First-principles data

1. Pd2PtZn8 (C2/m): r²SCAN average QTAIM atomic volume of Pd 17.6 Å^3, average QTAIM atomic volume of Pt 19.9 Å^3, average QTAIM atomic volume of Zn 12.4 Å^3
2. lithium formate monohydrate (CH3LiO3): r2SCAN+rVV10 electron mass parallel to the b-axis 2.9 m_0, electron effective mass along [100] 3.5 m_0, electron effective mass me* along the c direction 4.5 m_0
3. Mn(AsF6)2 (manganese(II) hexafluoroarsenate) (P-1): r2SCAN+U+rVV10 C11 40.9 GPa, C12 13.0 GPa, C13 14.3 GPa, C22 59.3 GPa, C23 19.0 GPa, C33 38.0 GPa
4. Sc5Rh6Zn (Immm): r²SCAN Im ε_inter at ħω = 0.5 eV 74, Im ε_inter at ħω = 0.75 eV 53, Im ε_inter at ħω = 1 eV 49, Im ε_inter at ħω = 1.25 eV 35, Im ε_inter at ħω = 1.5 eV 22, Im ε_inter at ħω = 2 eV 12
5. K4OF2 (Pbam): r2SCAN + SOC hole-band spin splitting 0.00 meV, valence-band linear Rashba/Dresselhaus spin-splitting coefficient 0.00 eV Å, conduction-band spin splitting Δc 0.00 meV, k-linear conduction-band spin-splitting coefficient 0.00 eV Å
6. Sr3RhSn3 (C2/m): r²SCAN density of states at the Fermi energy 0.52 per eV per atom
7. Hf6CoP2 (P-62m): r²SCAN energy width ΔE of the hyperbolic window 0.00 eV, average interband ε₂ between 800 and 2500 nm 32
8. Y10Si3Sb3 (P-62m): r²SCAN Y 4d PDOS per atom integrated over occupied states 2.1, centre of gravity of the occupied Y 4d states with respect to the Fermi energy -1.95 eV, Si 3p PDOS per atom integrated over occupied states 3.2, centre of gravity of the occupied Si 3p states with respect to the Fermi energy -2.15 eV, Sb 5s PDOS per atom integrated over occupied states 1.4, centre of gravity of the occupied Sb 5s states with respect to the Fermi energy -10.13 eV
9. NiPdPtCu (I-4m2): r²SCAN absolute local spin moment on Ni including SOC 1.05 μ_B, absolute local spin moment on Pd including SOC 0.22 μ_B, absolute local spin moment on Pt including SOC 0.29 μ_B, net spin magnetisation including spin-orbit coupling 1.50 μB per formula unit
10. C5H9NO2PbS (P21): r2SCAN + SOC Eg (r2SCAN+SOC) 3.10 eV
11. Mg14CuSn (P-6m2): r²SCAN Fermi-level DOS including spin-orbit effects 0.38 per eV per atom
12. Sr4GeAs4 (P-43n): r2SCAN+rVV10 Ge 4s PDOS per atom integrated over occupied states 1.3, Ge 4s-band center vs. VBM (occupied states) -9.45 eV, Ge 4p PDOS per atom integrated over occupied states 2.6, As 4s PDOS per atom integrated over occupied states 1.7, As 4s-band center vs. VBM (occupied states) -9.66 eV, As 4p PDOS per atom integrated over occupied states 4.5
13. Sr2Ag5Zn12 (R-3m): r²SCAN unscreened plasma energy of the conduction electrons 4.65 eV, smallest eigenvalue of the unscreened plasma frequency tensor 4.41 eV, position of the lowest plasmon resonance 10.10 eV, localised surface plasmon Q factor (−ε1/ε2) for 633 nm light 1.3, solar absorptance of an opaque sample 22 %, daylight transmittance of a 10 nm film 28 %
14. La5Sn3Se (P63/mcm): r²SCAN Curie temperature (Tc) 94 K, T_MFA 132 K, paramagnetic Curie temperature θp 132 K, magnon bandwidth W 239 meV
15. LaMg6In4 (P-6m2): r²SCAN shortest Mg–In bond length 2.87 angstrom, shortest La–In bond length 3.61 angstrom
16. Ti5AlTe2 (I4/mcm): r²SCAN product of resistivity and electron mean free path along the least favourable axis 23.2 ×10⁻¹⁶ Ω m², degree of transport spin polarisation 11 %
17. NaTlNiCl6 (P-31c): r2SCAN+U+rVV10 hole effective mass mh* in the (001) plane 5.1 m_0, effective mass of holes in the c direction 40 m_0
18. Ba4P2O (Cmce): r2SCAN + SOC hole-band spin splitting 0.00 meV, valence-band linear Rashba/Dresselhaus spin-splitting coefficient 0.00 eV Å, conduction-band spin splitting Δc 0.00 meV, k-linear conduction-band spin-splitting coefficient 0.00 eV Å
19. TiNiRuPt (Pmmm): r²SCAN R(450 nm) 64 %, R(550 nm) 66 %, R(633 nm) 63 %, R(650 nm) 63 %
20. Sc2ZrP (Cmcm): r²SCAN C11 175 GPa, C12 60.6 GPa, C13 64.0 GPa, C22 154 GPa, C23 47.1 GPa, C33 194 GPa
21. HfIrPt (Cmcm): r²SCAN density of states at the Fermi energy 0.59 per eV per atom
22. Sr2La6Cu3IrO16 (C2/m): HSE calculated minimum direct band gap 1.61 eV
23. Ni5SnSi (P4/mmm): r²SCAN EFG tensor eigenvalue Vzz for Sn -2.06 ×10²¹ V/m², Sn-site field-gradient asymmetry parameter 0.00, EFG tensor eigenvalue Vzz for Si 0.88 ×10²¹ V/m², Si-site field-gradient asymmetry parameter 0.00
24. NaTl3Be2Cl8 (P-3m1): HSE calculated bandgap energy 5.3 eV